Relaxed structures from a DFT study of interstitial W in GeSi3 (P-4m2)

They can include metastable forms and reference structures, such as a clean host or a free molecule. Learned potentials proposed many of the starting structures, and made any amorphous part.

A periodic cell (Ge12Si36W), relaxed in r2SCAN with forces of up to 0.10 eV/Å left:
49
Lattice="-3.8855 -7.7711 -5.4926 3.8855 -7.7711 5.4926 -7.7711 3.8855 5.4926" pbc="T T T"
Si -1.939 -9.717 -2.734
Si -5.856 -5.832 -2.729
Si -1.933 -5.821 -2.726
Si -1.937 -11.659 -1.41
Si -5.832 -7.782 -1.396
Si -1.945 -7.772 -1.418
Si -5.818 -3.872 -1.424
Si -1.945 -3.873 -1.413
Ge -3.883 -11.647 0
Ge -0.019 -11.598 0.017
Ge -3.877 -7.777 0.001
Ge -0.009 -7.764 0.005
Ge -7.731 -3.934 0.001
Ge -3.879 -3.874 -0.008
Ge -0.008 -3.882 0.007
Ge -0.03 -0.052 0.029
Si -0.052 -13.603 1.419
Si -3.88 -9.711 1.405
Si 0.009 -9.694 1.418
Si -7.792 -5.842 1.409
Si -3.879 -5.826 1.384
Si -0.001 -5.822 1.396
Si 0.01 -1.96 1.425
Si -7.731 -1.937 1.414
Si -3.877 -1.938 1.386
Si -5.809 -9.747 2.742
Si -1.937 -9.71 2.737
Si -5.83 -5.815 2.721
Si -1.942 -5.824 2.744
Si 1.943 -5.826 2.749
Si -1.949 -1.948 2.748
Si 1.935 -9.705 2.759
Si -5.799 -1.949 2.76
Si -5.822 -11.722 4.064
Si -1.928 -7.773 4.059
Si 1.949 -7.765 4.079
Si -5.81 -7.721 4.064
Si -5.836 -3.902 4.098
Si -1.948 -3.888 4.091
Si -5.837 0 4.097
W -5.824 -9.71 5.502
Ge 0.006 -7.762 5.489
Ge -3.83 -7.729 5.496
Ge -3.888 -3.884 5.504
Ge -3.897 -0.007 5.508
Si -3.91 -5.821 6.904
Si -0.017 -5.819 6.881
Si -3.888 -1.946 6.904
Si -1.964 -5.857 8.226

A periodic cell (Ge12Si36W, charge -1, atomic moments summing to 0.4 μB), relaxed in r2SCAN:
49
Lattice="-3.8855 -7.7711 -5.4926 3.8855 -7.7711 5.4926 -7.7711 3.8855 5.4926" pbc="T T T"
Si -1.929 -9.735 -2.714
Si -5.86 -5.853 -2.723
Si -1.949 -11.68 -1.395
Si -5.83 -7.799 -1.387
Si -1.937 -7.776 -1.411
Si -5.812 -3.895 -1.418
Si -1.935 -3.902 -1.41
Ge -0.029 -11.619 0.02
Ge -3.869 -7.798 0.014
Ge 0.003 -7.778 0.011
Ge -7.724 -3.964 0.016
Ge -3.868 -3.896 -0.009
Ge -0.001 -3.895 0.02
Ge -0.011 -0.05 0.045
Si -3.898 -9.732 1.425
Si 0.006 -9.714 1.424
Si -7.773 -5.871 1.437
Si -3.877 -5.837 1.394
Si 0.005 -5.838 1.407
Si -7.711 -1.973 1.425
Si -3.867 -1.967 1.4
Si 0.024 -1.966 1.432
Si -0.052 -13.601 1.453
Si -1.941 -9.732 2.747
Si -5.825 -9.754 2.767
Si 1.938 -9.727 2.768
Si -5.806 -5.818 2.751
Si -1.94 -5.841 2.752
Si 1.949 -5.847 2.761
Si -9.69 -1.953 2.76
Si -5.79 -1.972 2.774
Si -1.935 -1.968 2.762
Si -5.878 -7.752 4.022
Si -5.789 -11.74 4.061
Si -1.943 -7.793 4.072
Si 1.958 -7.787 4.096
Si -5.818 -3.908 4.107
Si -1.953 -3.911 4.106
Si -5.834 -0.02 4.105
W -5.831 -9.731 5.515
Ge -3.853 -7.786 5.5
Ge 0.002 -7.79 5.502
Ge -3.888 -3.925 5.52
Ge -0.009 -3.901 5.515
Ge -3.894 -0.032 5.527
Si -3.914 -5.87 6.899
Si -0.03 -5.847 6.898
Si -3.881 -1.978 6.913
Si -1.975 -5.874 8.242

A periodic cell (Ge12Si36W, charge +1, atomic moments summing to 0.6 μB), relaxed in r2SCAN:
49
Lattice="-3.8855 -7.7711 -5.4926 3.8855 -7.7711 5.4926 -7.7711 3.8855 5.4926" pbc="T T T"
Si -1.94 -9.722 -2.73
Si -5.852 -5.823 -2.733
Si -1.929 -5.831 -2.696
Si -1.953 -11.663 -1.406
Si -5.825 -7.779 -1.401
Si -1.944 -7.79 -1.403
Si -5.815 -3.866 -1.411
Si -1.94 -3.868 -1.406
Ge -3.895 -11.64 0.006
Ge -0.02 -11.589 0.001
Ge -3.885 -7.777 0.003
Ge -0.007 -7.767 0.006
Ge -7.747 -3.942 -0.004
Ge -3.877 -3.874 -0.002
Ge -0.003 -3.884 0.005
Ge -0.039 -0.07 0.01
Si -0.028 -13.612 1.424
Si -3.893 -9.706 1.424
Si 0.006 -9.696 1.424
Si -7.798 -5.849 1.407
Si -3.868 -5.827 1.379
Si -0.003 -5.824 1.392
Si 0.006 -1.967 1.43
Si -7.744 -1.92 1.424
Si -3.874 -1.939 1.389
Si -1.944 -9.71 2.745
Si -5.825 -5.793 2.69
Si -1.939 -5.818 2.742
Si 1.933 -5.825 2.746
Si -5.827 -9.738 2.776
Si 1.939 -9.71 2.755
Si -5.799 -1.951 2.756
Si -1.949 -1.944 2.751
Si -5.84 -11.766 4.079
Si -1.917 -7.767 4.056
Si 1.938 -7.767 4.067
Si -5.807 -7.67 4.085
Si -5.836 -3.901 4.102
Si -1.948 -3.883 4.09
Si -5.833 -0.002 4.1
W -5.826 -9.714 5.476
Ge 0.009 -7.77 5.486
Ge -3.824 -7.717 5.482
Ge -3.885 -3.881 5.5
Ge -3.882 -0.011 5.501
Si -3.909 -5.814 6.9
Si 0.005 -5.821 6.864
Si -3.891 -1.949 6.914
Si -1.941 -5.876 8.19

A periodic cell (Ge12Si36W, charge +3, atomic moments summing to 1.9 μB), relaxed in r2SCAN:
49
Lattice="-3.8855 -7.7711 -5.4926 3.8855 -7.7711 5.4926 -7.7711 3.8855 5.4926" pbc="T T T"
W -3.896 -7.77 -2.764
Si -5.846 -5.799 -2.747
Si -1.979 -11.668 -1.402
Si -5.805 -3.872 -1.393
Si -1.977 -3.883 -1.402
Si -5.898 -7.763 -1.325
Si -1.866 -7.765 -1.346
Ge -7.754 -3.886 -0.016
Ge -3.885 -3.873 0.015
Ge -3.865 -7.769 0.081
Si 0.011 -13.535 1.322
Si -0.022 -2.021 1.33
Si -3.886 -9.746 1.411
Si -0.005 -9.731 1.442
Si -7.76 -5.794 1.396
Si -3.889 -5.793 1.411
Si -0.011 -5.832 1.439
Si -7.748 -1.953 1.369
Si -3.899 -1.915 1.384
Si -5.829 -9.712 2.747
Si -9.702 -5.848 2.738
Si -9.672 -1.934 2.738
Si -5.83 -1.949 2.745
Si -1.95 -9.707 2.751
Si -5.831 -5.828 2.751
Si -1.954 -5.827 2.756
Si -1.981 -1.963 2.765
Si -5.786 -11.66 4.068
Si -5.796 -7.775 4.073
Si -1.958 -7.769 4.089
Si 1.9 -7.776 4.08
Si -5.797 -3.886 4.074
Si -1.933 -3.893 4.112
Si -5.82 0.007 4.051
Ge -7.767 -7.693 5.418
Ge -7.774 -0.092 5.43
Ge -3.885 -7.766 5.498
Ge -0.021 -7.765 5.48
Ge -7.678 -3.897 5.541
Ge -3.879 -3.892 5.5
Ge 0 -3.895 5.506
Ge -3.963 -0.005 5.556
Si -3.878 -5.83 6.887
Si -0.003 -5.844 6.877
Si -3.88 -1.97 6.908
Si -5.808 -5.835 8.234
Si -1.94 -5.824 8.225
Si -5.823 -1.944 8.239
Ge -3.876 -3.917 10.883
